orthorhombic Mg<sub>2</sub>Zn<sub>2</sub>Sn (space group Cmmm, no. 65)
functional: r2SCAN
electrons per atom (filled shells, Zn 3d): 10
band centre from the Fermi level (filled shells, Zn 3d): -7.81 eV
electrons per atom (filled shells, Sn 5s): 1.8
band centre from the Fermi level (filled shells, Sn 5s): -7.49 eV
electrons per atom (filled shells, Sn 5p): 3.7
band centre from the Fermi level (filled shells, Sn 5p): -3.16 eV